Simulation summary

Y2MgGe2 in P4/mbm, r2SCAN structure by PBEsol + Boltzmann transport with a constant mean free path (remark: the same calculation in r2SCAN missed its lab check) → effective carrier density derived from the magnitude of the averaged Hall coefficient at 295 K 1.37 ×10²² cm⁻³, Hall mobility at 295 K divided by the mean free path in nm 1.44 cm²/(V s)
isolated neutral Cl–Zn atom pair, lowest-lying state found, measured from the free-atom dissociation limit by scalar-relativistic MP2 (remark: not checked against measurements) → pair interaction energy at an interatomic distance of 1.1 Å 45.00 eV, pair interaction energy at an interatomic distance of 1.2 Å 28.44 eV, pair interaction energy at an interatomic distance of 1.3 Å 17.30 eV, pair interaction energy at an interatomic distance of 1.4 Å 9.882 eV, pair interaction energy at an interatomic distance of 1.5 Å 5.020 eV, pair interaction energy at an interatomic distance of 1.6 Å 1.900 eV